## Mo5Nb3 (space group No. 99)
PET-MAD-S 1.6 (machine-learned potential) results
K_0: 156 GPa

## InPtMg (space group No. 216)
LDA results
K_0: 101 GPa